Calculated properties

| Formula | Symmetry | Case | Method | Remark | Result |
|---|---|---|---|---|---|
| SrCaAu2Pb2 | #164 | - | OFR2 | - | mean atomic volume 25.9 Å^3/atom |
| AgAsF4 | Pmn21 | - | PBE0@PBE | - | calculated minimum vertical band gap 5.092 eV |
| PdTe5 | #12 | under biaxial strain of +1% in the (001) plane | r2SCAN | - | mean atomic volume 30.2 Å^3/atom |
| Co4Ni3Ag | P-4m2 | - | r²SCAN-L | - | net magnetic moment μ 1.07 μ_B/atom |
| Sr2ZrO2Se2 | #139 | - | SevenNet-0 (machine-learned potential) | without LO-TO splitting | highest-frequency Γ mode without LO–TO splitting 339 1/cm |
| Sc4Au3Cu | #123 | under biaxial strain of +1.5% in the (001) plane | PBEsol | - | mean atomic volume 18.6 Å^3/atom |
| ScCuTe2 | #166 | - | PBEsol | - | density of states within about 0.2 eV of the Fermi energy 0.148 states/eV per atom; G_H 21.87 GPa; VRH Young's modulus 59.29 GPa; elastic constant C11 104.5 GPa; elastic constant C12 41.79 GPa; elastic constant C13 53.84 GPa |
| BaSn | #194 | - | SCAN | doubtful | density of states within about 0.2 eV of the Fermi energy 1.004 states/eV per atom; ⟨v_F⟩ 4.336 10⁵ m/s |